First-principles data

[r2SCAN] ScS in P6_3/mmc, No. 194: electrons per atom (filled shells, Sc 3d) = 2.0, band centre from the Fermi level (filled shells, Sc 3d) = -3.55 eV, electrons per atom (filled shells, S 3p) = 4.8, band centre from the Fermi level (filled shells, S 3p) = -5.56 eV
[r2SCAN] Nb2Ru3Al in Cmmm, No. 65: mean interband ε2 from 800 to 2500 nm = 29
[HSE06] Li5Cu(PO4)2 in Pm, No. 6: calculated least direct gap = 4.57 eV, calculated band gap with spin-orbit coupling = 4.15 eV
[r²SCAN+rVV10] ordered Hg0.5Cd0.5S in R-3m, No. 166: electron mass (in the ab plane) = 0.32 m_e, electron mass (along c) = 0.14 m_e
[r2SCAN] MgNb2O4 in Pbcm, No. 57: mean electron effective mass = 1.10 electron masses
[r2SCAN] Au2In2Ga in P2_1/m, No. 11: states at Fermi level with spin-orbit coupling = 0.37 per eV per atom
[HSE06] Cs3CdPu2S6 in C2/m: calculated band gap = 0.22 eV
[r2SCAN] TiFe6Si6 in P6/mmm, No. 191: volume = 12.2 Å³ per atom
[HSE06] Rb2Nd2PaS6 in C2/m (remark: 4f levels left out): calculated band gap = 1.87 eV
[r²SCAN+SOC] Ba4Cu2O7 in P21/c: valence spin splitting = 0.00 meV, valence spin splitting coefficient α = 0.00 eV Å, conduction spin splitting = 0.00 meV, conduction spin splitting coefficient α = 0.00 eV Å
[r2SCAN] Nb14WIn in P4/mmm: states at the Fermi level = 1.12 per eV per atom
[r²SCAN+U] Ba2Co(BO3)2 in C2/m, No. 12: bulk modulus = 91 GPa
[r2SCAN] Ba8IrAgAu2 in P2/m, No. 10: states at the Fermi level per eV per atom of its element (Ba 5d) = 0.58, states at the Fermi level per eV per atom of its element (Ir 5d) = 0.11, states at the Fermi level per eV per atom of its element (Ag 4d) = 0.012, states at the Fermi level per eV per atom of its element (Au 5d) = 0.018
[r2SCAN] Mg2Ti5C3 in R-3m: permittivity at 633 nm (ε1) = 3.3, permittivity at 633 nm (ε2) = 15
[r2SCAN] CaNb3S6 in P6_322, No. 182: electrons per atom (filled shells, Nb 4d) = 4.1, electrons per atom (filled shells, S 3p) = 4.6, band centre from the Fermi level (filled shells, S 3p) = -3.56 eV
[r²SCAN+rVV10] BaMgSb2 in P4/nmm, No. 129: states at the Fermi level = 0.13 per eV per atom
[r²SCAN+rVV10] Ba5In2Sb6 in Pbam, No. 55: electrons per atom (filled shells, Ba 5p) = 6.0, band centre from the valence band top (filled shells, Ba 5p) = -13.67 eV, electrons per atom (filled shells, In 5s) = 1.2, band centre from the valence band top (filled shells, In 5s) = -5.92 eV, electrons per atom (filled shells, In 5p) = 2.0, electrons per atom (filled shells, Sb 5s) = 1.7
[r²SCAN+rVV10] C32H16Cl2N8Sn in P-1, No. 2: hole mass (at 15° from b) = 1.2 m_e, hole mass (at 18° from [10−1]) = 3.3 m_e, hole mass (at 16° from [1−11]) = 7.5 m_e
[r²SCAN+rVV10] CaYNi2 in R3m, No. 160: mean Bader charge (Ca) = 1.24 e, mean Bader charge (Y) = 0.90 e, mean Bader charge (Ni) = -1.07 e
[r²SCAN+rVV10] RbAcZnTe3 in P2_1/m, No. 11: mean Bader basin volume (Rb) = 29.7 Å³, mean Bader basin volume (Zn) = 17.1 Å³, mean Bader basin volume (Ac) = 27.2 Å³, mean Bader basin volume (Te) = 51.1 Å³
[r2SCAN] Sc3Hf2Zr3 in Immm, No. 71: states at the Fermi level per eV per atom of its element (Sc 3d) = 0.99, states at the Fermi level per eV per atom of its element (Hf 5d) = 1.13, states at the Fermi level per eV per atom of its element (Zr 4d) = 1.55
[r²SCAN+rVV10] CsAuS3 in C2/c: field gradient Vzz (Cs) = 3.77 ×10²¹ V/m², field gradient's asymmetry (Cs) = 0.02, quadrupole coupling size (Cs) = 0.313 MHz, highest NQR line (Cs) = 0.067 MHz
[r2SCAN] CoAl3 in P4_2/mnm, No. 136: elastic constant (C11) = 247 GPa, elastic constant (C12) = 60.2 GPa, elastic constant (C13) = 83.1 GPa, elastic constant (C33) = 155 GPa, elastic constant (C44) = 101 GPa, elastic constant (C66) = 73.6 GPa
[r²SCAN+U] Rb3Pu(PO4)2 in C2/m, No. 12: electrons per atom (filled shells, Rb 4p) = 6.0, band centre from the valence band top (filled shells, Rb 4p) = -11.10 eV, electrons per atom (filled shells, Pu 6d) = 1.2, band centre from the valence band top (filled shells, Pu 6d) = -5.66 eV, electrons per atom (filled shells, Pu 5f) = 5.2, band centre from the valence band top (filled shells, Pu 5f) = -0.44 eV
[r2SCAN] La2InSi2 in Pbam, No. 55: plasma frequency = 2.55 eV, rms Fermi velocity = 4.22 ×10⁵ m/s, resistivity times mean free path = 33.4 ×10⁻¹⁶ Ω m², lowest plasma frequency = 1.79 eV, highest plasma frequency = 3.38 eV, resistivity times mean free path along best axis = 18.4 ×10⁻¹⁶ Ω m²
[r2SCAN] Ti4V2Si3C3 in C2/c, No. 15: electrons per atom (filled shells, Ti 3d) = 2.9, band centre from the Fermi level (filled shells, Ti 3d) = -2.80 eV, electrons per atom (filled shells, V 3d) = 3.9, band centre from the Fermi level (filled shells, V 3d) = -2.75 eV, electrons per atom (filled shells, Si 3p) = 2.9, band centre from the Fermi level (filled shells, Si 3p) = -3.73 eV
[r²SCAN shifted to the HSE06 gap] MgGaF5 in C222_1, No. 20: refractive index at long wavelengths = 1.43, electronic permittivity = 2.05, refractive index at 589 nm = 1.44, birefringence at long wavelengths = 0.007, birefringence at 589 nm = 0.007, Abbe number = 110
[r²SCAN+rVV10] BaMn2Se3 in Cmcm, No. 63: electron density of states mass = 0.81 m_e, effective density of conduction states at 300 K = 1.8e+19 per cm³, distance to the next conduction band of its spin = 0.31 eV, hole mass = 0.92 m_e, hole density of states mass = 4.0 m_e, effective density of valence states at 300 K = 2e+20 per cm³
[r2SCAN] Pd6AuAl2 in C2/m: nearest neighbours (Pd–Al) = 2.66 Å, nearest neighbours (Pd–Au) = 2.72 Å
[r2SCAN] CaLaRh2Al in Imm2, No. 44: mean Bader basin volume (Ca) = 13.9 Å³, mean Bader basin volume (La) = 23.0 Å³, mean Bader basin volume (Rh) = 28.8 Å³, mean Bader basin volume (Al) = 12.6 Å³
[HSE06] Ca4Ru6O19 in I23, No. 197: calculated least direct gap = 1.78 eV
[r2SCAN] afwillite (Ca3Si2O6(OH)2·2H2O): formation energy = -2.35 eV per atom [measured: Ca3Si2O7(H2O)3 (phase not stated): formation enthalpy = -1143.2 kcal/mol (single crystal, 298 K)]